DFT-r2SCAN gives RbYHgO$_3$ (P2$_1$/m) an average electron effective mass of 1.00 m_0.

DFT-r2SCAN gives La(SeO$_3$)F (P2$_1$/c) an energy above hull (E$_{hull}$) of 22 meV atom⁻¹, a cohesive energy (E$_{coh}$) of 5.22 eV atom⁻¹ and a theoretical density of 5.12 g/cc.